[TPSS] CdGaAsSe [R3m]: calculated energy gap = 0.16 eV
[r2SCAN meta-GGA] B5N2P2As [R3m, No. 160]: atomic volume = 9.8 Å^3/atom
[r2SCAN meta-GGA] InGaNAs [Pm]: formation energy = -0.05 eV/atom
[optB88-vdW] intermetallic IrCu3Al2 [Cmmm, No. 65] (remark: without LO-TO splitting): highest optical phonon frequency at Γ = 348 cm⁻¹
[r²SCAN+D3(BJ)-ATM] ordered Zn0.5Cd0.5P2 [Pc, No. 7]: total (electronic + ionic) dielectric constant = 10.3
[GGA-PBEsol] intermetallic Au3Pd2 [Immm, No. 71]: crystallographic density Dx = 16.72 g cm⁻³, mean distance to the closest neighbouring atom = 2.807 angstrom, cell parameter a = 2.875 angstrom, b = 3.929 angstrom, cell parameter along the c axis = 14.13 angstrom, average distance from the Pd site to its 14 nearest neighbors = 2.982 angstrom
[PET-OMAD-S (machine-learned potential)] lead cadmium telluride (Pb6CdTe7) [I4/mmm, No. 139]: formation energy = -0.35 eV/atom
[DFT-LDA] ordered Hg0.8Zn0.2S [R3m, No. 160] (remark: doubtful: it includes the strain energy of another functional's geometry): formation energy = -0.33 eV/atom